DFT results

PBE predicts that MnZnOS (P3m1) (-1.5% uniaxial strain along [0001]) has a mean transverse normal strain of 0.418 %.
PBE+U predicts that EuZnSi2 (I41/amd) has a net spin moment of 0.00 μ_B/atom.
PBEsol predicts that KErH2 (P-3m1) has a calculated energy gap of 0.00 eV.
r2SCAN predicts that Bi1 O4 Sc1 (I-4) has a theoretical density of 3.296 g cm⁻³, an average nearest-neighbour interatomic distance of 1.967 Å, an a of 6.048 Å, a c of 8.758 Å and a mean bond length between the Bi site and its 4 nearest neighbours of 1.978 Å.